Calculated properties

Formula, Space group, Theory, Remark, Result
Bi6O8ICl, I4/mmm, mBJ, doubtful: the result may owe much to the strain of another method's geometry, hole mass (harmonic mean over directions) 2.540 m_e
Ag2AuVSe4, #111, DFT (PBEsol), -, hole mass (harmonic mean over directions) 0.490 m_e; highest zone-centre vibration of the computed cell 299.3 cm⁻¹
Zn2OS, #122, DFT (PBEsol), -, hole mass (harmonic mean over directions) 0.423 m_e; shear modulus (Hill average) 36.78 GPa; Young's modulus (Hill average) 98.95 GPa; elastic constant C11 131.7 GPa; elastic constant C12 91.67 GPa
NbV3O10, #6, r2SCAN+rVV10, -, hole mass (harmonic mean over directions) 2.839 m_e